Compound  Space group  System  Method  Remark  Result  expt.
the aqueous cleavage of the Ti-O bond of TiF3-OTi(OH)3 (a cluster model of TiO2) by HCl  -  3 further explicit waters, etchant at 1 mol/L, its parts already together, a path on which the metal first binds the new group  LC-ωPBE-D3(BJ)/SMD//B3LYP-D4  this method missed its lab check; includes the metal's uptake of water; the metal may hold too few waters; forms with a further bridge, which can be much lower, were left out  relative Gibbs energy of the pre-reactive complex (25 °C, separated reactants as zero) -16.8 kJ mol⁻¹; activation free energy from the separated reactants to the first transition state (Ti–Cl bond formation) at 25 °C -6.2 kJ mol⁻¹; free-energy difference at 25 °C (first intermediate, with the bond intact and a non-water entering group attached to the metal, minus separated reactants) -25.6 kJ mol⁻¹; free energy of the hydrogen-transfer transition state TS2 with respect to the isolated reactants at 25 °C -1.9 kJ mol⁻¹; relative free energy of the bond-intact second intermediate bearing a new non-aqua ligand on the metal (25 °C, sum of isolated reactants set to zero) -14.3 kJ mol⁻¹; free energy at 25 °C of the third activated complex (cleavage of the Ti-O bond) with the separated reactants taken as zero 31.1 kJ mol⁻¹  -
tetragonal Os2Al3  #139  paired Os and Al vacancies  r2SCAN  this method missed its lab check on diffusion in compounds; uses lower magnetic states in which it wasn't relaxed  effective defect formation energy in the stoichiometric compound at 300 °C 3.41 eV  -
Cl-terminated Ge(110)  -  reaction SiH2Cl2(g) + Cl* → H* + SiHCl3(g) (exchange with a surface group; the two bonds swap partners) at a surface Ge atom, 1.36 nm² cell  transition-state theory on ωB97M-V//r²SCAN+rVV10 with a CCSD(T) cluster correction  not checked against measurements; includes the strain of a crowded layer  log10 of the reaction rate per free site in s⁻¹ from the gas at 1 Torr and 300 °C -16.7; log10 of the reaction rate per free site in s⁻¹ from the gas at 1 Torr and 400 °C -14.1; log10 of the reaction rate per free site in s⁻¹ from the gas at 1 Torr and 500 °C -12.1; log10 of the rate constant in s⁻¹ from the adsorbed state at 300 °C -8.8; log10 of the rate constant in s⁻¹ from the adsorbed state at 400 °C -5.9; log10 of the rate constant in s⁻¹ from the adsorbed state at 500 °C -3.7  -
an isolated pair of neutral Cu and Ga atoms  -  lowest electronic state found, spin-unrestricted  scalar-relativistic r²SCAN  spin-contaminated, so the true ground state's may differ  twice the total spin projection (2S_z) at 1 Å 2  -
aqueous Si(NH2)3-NHCH3 + OH⁻ reaction (Si–N cleavage, SiCN cluster model)  -  3 further explicit waters, etchant at 1 mol/L, associative path  LC-ωPBE-D3(BJ)/SMD//B3LYP-D4  this method missed its lab check  relative Gibbs energy of the pre-reactive complex (25 °C, separated reactants as zero) 26.4 kJ mol⁻¹; activation free energy from the separated reactants to the first transition state (Si–O bond formation) at 25 °C 82.6 kJ mol⁻¹; relative free energy ΔG of the adduct IM1 at 25 °C (separated reactants taken as zero) 51.3 kJ mol⁻¹; ΔG(separated reactants → adduct Int2) at 25 °C 30.0 kJ mol⁻¹; G(product complex) − G(separated reactants) at 25 °C -21.7 kJ mol⁻¹  -
amorphous SiO2 with 4.1 OH per nm²  -  C atom (in C16H41HfN4; bonded to 2 H, N and C; C-N 1.49 Å, C-C 1.51 Å; one of 3 alike) of reacted Hf(NEt2)4 (turned into C16H41HfN4 (with H from the slab, on O)), coverage 0.34 per nm²  PBEsol ΔSCF on r²SCAN+rVV10 geometries  its lab check passed, but had no case like this; one small patch, and a learned potential made the glass; the surface is metastable, as it has a lower form; other products may be lower  C 1s binding energy (referenced to the vacuum level of the adsorbate-free surface, calibrated to one measured line) 291.48 eV  -
a-InGaZnO4 at a low density of 5.24 g/cm³  -  O atom (bonded to 2 Ga and 2 Zn at 1.85 to 2.23 Å), defect-free, quenched sample 7  r²SCAN with semicore states  such values missed their lab check; a learned potential made the glass  NQCC C_Q for ¹⁷O 3.05 MHz  -
breaking of the P–O linkage by H3PO4 in water for phosphosilicate glass modeled as the PO(OH)2-OSi(OH)3 cluster  -  3 further explicit waters, etchant at 1 mol/L, direct path with no adduct  B3LYP-D4/C-PCM  this method missed its lab check  free energy rise between the two structures that determine the ωB97M-V barrier (25 °C) 144.6 kJ mol⁻¹  -
Ru  Fm-3m  (110) surface, 16.1 Å slab, relaxed in the 1×1 cell, cut between atomic planes 1.34 Å apart  r2SCAN  -  work function Φ 4.4 eV  Ru (P63/mmc): work function = 4.75 eV
isolated system of one neutral sulfur atom and one neutral scandium atom  -  lowest electronic state found, spin-unrestricted  scalar-relativistic ωB97M-V  unlike r2SCAN's  twice the total spin projection (2S_z) at 1.2 Å 1  -
amorphous Si36N22C28H54 (SiCN:H, [H] = 39 at.%)  -  reaction Si-N + H2O → Si-OH + H-N of one molecule with one Si-N bond, at one 1.77 Å bond picked as typical, with the attacked Si bonded to 1 N and 3 C, and the leaving N to 3 Si at angles of 113° and 119° to the bond  transition-state theory on r²SCAN+rVV10  not checked against measurements; the glass is a bond-switching model; no tunnelling or back reaction  log10 of the frequency factor in s⁻¹ at 25 °C, zero-point term included 12.9; log10 of the rate constant in s⁻¹ from the pre-reaction complex at 400 °C -4.0; common logarithm of the rate per bond in s⁻¹ at sorption equilibrium with 1 bar of gas at 400 °C -6.9; log10 of the frequency factor in s⁻¹ at 400 °C, zero-point term included 11.8; log10 of the rate constant in s⁻¹ from the pre-reaction complex at 900 °C 2.4; common logarithm of the rate per bond in s⁻¹ at sorption equilibrium with 1 bar of gas at 900 °C -1.6  -
pristine Mo(110)  -  reaction GaMe3 → GaMe2* + Me* (GaMe3 = trimethylgallium) at a full inhibitor layer of (dimethylamino)trimethylsilane (bound by SiMe3(NMe2) → SiC5H14N* + ½ H2; 2.0 per nm²), 1.54 nm² cell  r²SCAN+rVV10  not checked against measurements; the inhibitors move aside, over an unknown barrier; the top may be a constrained point on the way into the layer  ETS − E(separated reactants) -0.45 eV  -
transition state of the gas-phase silylation Rh(EtCp)(chd) + SiH4 → Rh(SiH3)(chd) + EtCpH  -  singlet path, step 2 of 2; EtCpH: 1-ethylcyclopentadiene, chd: 1,3-cyclohexadiene  ωB97X-D3(BJ)  -  imaginary frequency magnitude 807 cm-1; bond length d_Rh–H of the additional bond between the two reacting species 1.68 angstrom; Mayer bond index of the additional Rh–H bond joining the two reactants 0.45; net Hirshfeld charge on the first reactant moiety 0.15 e  -
m-hafnium oxide  -  V_O-Ti_Hf pair, charge +1, spin 1/2, on the O site with 3 Hf at a mean 2.08 Å, about C1 symmetry, nucleus: Hf with 6 O at 2.00 to 2.21 Å, 3.56 Å from the atom with the most spin  PBEsol on HSE06 geometries  hardly checked against measurements for such a metal; the isotropic part lacks core polarization  ¹⁷⁷Hf Fermi contact hyperfine interaction -0.30 MHz; axial part (A∥ − A_iso)/2 of the ¹⁷⁷Hf hyperfine tensor 1.96 MHz  -
amorphous phase of In-Ga-Zn-O with 4:2:3 cation stoichiometry  -  O atom (bonded to 3 In and 1 Zn; 2.90 Å from the defect) at an O vacancy holding one H (charge +1; as H on metal; the missing O was bonded to 1 In, 1 Ga and 2 Zn; nearest metals Zn at 1.8 Å, Zn at 2.1 Å, In at 2.5 Å, Ga at 2.9 Å and Zn at 3.4 Å)  r2SCAN  not checked against measurements; a learned potential made the glass; without the cell's charged background, about 0.2 eV higher per unit of positive charge; with the core hole its sign may differ  initial-state chemical shift of the O 1s binding energy from its mean in the defect-free film -0.28 eV; O 1s binding energy shift without final-state effects, relative to the same atom in the absence of the defect 0.06 eV  -
W-substituted ZrSi2(021) (Si-terminated, one Si → W, site depth 5.3 Å)  -  axes c < a < b, W relaxes off the site  r²SCAN+rVV10 on rescaled rev-vdW-DF2 geometries  the same calculation in rev-vdW-DF2 missed its lab check on pure metals  E_f(W_Si) with respect to solid W and Si 3.21 eV  -